DFT results

Calculations on a neutral Ti-on-Pt antisite (site 1 of 2) in TiSnPt2Se8 [P3m1] (36-atom cell) with optB88-vdW yield a DOS within ~0.4 eV of EF of 0.303 states/eV per atom. Calculations on Mg substituting for Nb (11-fold site) in Nb5Si3 [Fmmm] (1 in 20) with HISS yield a DOS within ~0.4 eV of EF of 0.260 states/eV per atom. Calculations on a neutral La-on-Rh antisite in LaRhSiN [P4/nmm] (32-atom cell) with DFT-HSE06 yield a DOS within ~0.4 eV of EF of 0.258 states/eV per atom. With DFT (LDA), we obtain for hcp Cd a DOS within ~0.4 eV of EF of 0.276 states/eV per atom. Calculations on Li substituting for Mg in CaMgScIn [F-43m] (1 in 8) with DFT-HSE06 yield a DOS within ~0.4 eV of EF of 0.467 states/eV per atom. Calculations on a substitutional ruthenium impurity at the iridium site (Ru_{Ir}) in Hf2ZrIrN [Cmcm] (1 in 6) with DFT-r2SCAN yield a DOS within ~0.4 eV of EF of 0.471 states/eV per atom. With HSE12s, we obtain for a neutral rhodium antisite on the titanium site (Rh_{Ti}) in Ti3Rh2In3 [P-62m] (24-atom cell) a DOS within ~0.4 eV of EF of 0.476 states/eV per atom. With OFR2, we obtain for corundum-type Ti2O3 [R-3c] a DOS within ~0.4 eV of EF of 0.551 states/eV per atom.